Simulation summary

- WO3 (P4/nmm): PET-OMat-S (machine-learned potential) (remark: doubtful) relative energy E_rel (reference: P1 structure) -50.27 meV per atom
- GeSi7 (Cm), started as Cm: SevenNet-0 (machine-learned potential) relative energy E_rel (reference: P1 structure) 0.00 meV per atom
- AlSb (aluminum antimonide) (Cm, no. 8), starting from the monoclinic Cm structure: r²SCAN (remark: doubtful: it includes the strain energy of another functional's geometry) relative energy E_rel (reference: P1 structure) -5.43 meV per atom
- high quartz (silicon dioxide): PBE+D2 (remark: doubtful: it includes the strain energy of another functional's geometry) relative energy E_rel (reference: P1 structure) -44.01 meV per atom